Computed values

CuAlSnS4 (space group I-4); r²SCAN; enthalpy of formation: -0.76 eV per atom
sodium indium aluminum selenide Na2InAlSe4 (space group No. 82); r²SCAN; enthalpy of formation: -1.12 eV per atom